First-principles data

Calculations on a surface O atom (bonded to 2 H and Hf; donating an H bond to O; 1.2 Å below the adsorbate-free surface's top heavy atom) beside reacted GeCl4 (split into Cl3Ge (on O) and Cl (on Hf)) on amorphous HfO2 with 6.7 OH groups/nm² (adsorption density 0.84 nm⁻²) with r2SCAN on r2SCAN+rVV10 geometries (remark: one small patch, and a learned potential made the glass; other products may be lower) yield a Bader charge of O (ground state) of -1.35 e and a Bader charge of O (with the core hole, counting its charge) of -0.84 e.